triclinic Ni6Pt5 [P1] by r2SCAN meta-GGA => Fermi-level DOS including spin-orbit effects 0.81 per eV per atom, E_coh (SOC) 4.91 eV per atom